Calculated properties

| Formula | Symmetry | Theory | Remark | Result |
|---|---|---|---|---|
| hafnium titanium nitride Hf₂TiN | P6₃/mmc, No. 194 | TM | - | DOS within ~0.2 eV of EF 0.863 states/eV per atom |
| SrCaCu₂ intermetallic | Fm-3m, No. 225 | LDA | without LO-TO splitting | highest phonon wavenumber at q = 0 (without LO–TO splitting) 179 cm⁻¹ |